Simulation summary

With r²SCAN+rVV10, we obtain for WF6 adsorbed on bare Rh(111) (coverage 1.01 per nm², intact) (remark: this method missed its lab check) a binding energy to the surface (negative if bound) of -0.76 eV.

With scalar-relativistic r²SCAN, we obtain for an isolated neutral Ta–Bi atom pair (lowest electronic state found, relative to the separate atoms) (remark: not checked against measurements) an E_int at R = 0.45 Å of 7970.5 eV, an E_int at R = 0.5 Å of 5541.1 eV, an E_int at R = 0.6 Å of 2859.3 eV, an E_int at R = 0.7 Å of 1593.0 eV, an E_int at R = 0.8 Å of 928.6 eV and an E_int at R = 0.9 Å of 562.4 eV.

Calculations on an isolated pair of neutral Ti and Te atoms (lowest electronic state found, relative to the separate atoms) with scalar-relativistic ωB97M-V (remark: not checked against measurements) yield an E_int at R = 0.25 Å of 11595.0 eV, an E_int at R = 0.3 Å of 7468.3 eV, an E_int at R = 0.35 Å of 5039.8 eV, an E_int at R = 0.4 Å of 3538.6 eV, an E_int at R = 0.45 Å of 2572.6 eV and an E_int at R = 0.5 Å of 1912.6 eV.

Calculations on Ag at a Σ = 13 (431)[-111] symmetric tilt GB in face-centred cubic Cu (one solute atom per 0.98 nm²) with r2SCAN (remark: only its sign was checked against measurements) yield a Rice-Wang embrittlement energy per solute atom, signed negative for embrittlers and positive for cohesion enhancers, solute at its lowest-energy site on either fracture surface of -0.22 eV and a segregation-induced change in ideal work of fracture per unit area, solute at its most stable site on either fracture surface of -0.04 J m⁻².

With PBEsol, we obtain for a 4-atom W cluster on bare β-Mo2N(001) (lowest heaped or upright form) a min. d(W–W), intracluster of 2.45 angstrom, a shortest bond length to surface N of 2.03 angstrom, a net Bader charge of the cluster of 0.30 e, a net spin magnetization of the cluster by Hirshfeld partitioning of 0.0 μB and an adhesion energy relative to the free cluster frozen in its supported geometry (positive = bound) of 11.39 eV.

With HSE06, we obtain for a Cr interstitial defect (Cr_i) in rhombohedral ZnInGaO4 (space group R3m) (remark: a lower state may be missing; the guest may have taken a host atom's site; this method missed its lab check on levels) a zero-phonon line energy E_ZPL for capture of an electron by the defect with charge +4 of 2.20 eV and a Franck–Condon shift for electron capture at charge +4 of 1.47 eV.

With HSE06 ΔSCF on r²SCAN+rVV10 geometries, we obtain for a C atom (in CH3O; bonded to 3 H and O) of reacted MeOH (split into CH3O (on Hf) and H (on O)) on clean m-HfO2(001) (coverage 0.95 per nm²) (remark: its lab check passed, but had no case like this; the surface is metastable, as it has a lower form; other products may be lower) a C 1s BE (vs. E_vac of the adsorbate-free surface, one-point calibration to experiment) of 291.79 eV.

Calculations on Ti_Si at the C-core 90° Shockley partial in the basal plane of hexagonal SiC (space group P63mc) (4H polytype, Burgers vector 1/3⟨1-100⟩, line along ⟨11-20⟩, glide plane (0001), core structure: glide set, with the single-period reconstruction, one defect per 12.3 Å of line) with r2SCAN (remark: not checked against measurements) yield an ε(0/-1) − E_VBM,bulk at the core of 1.75 eV.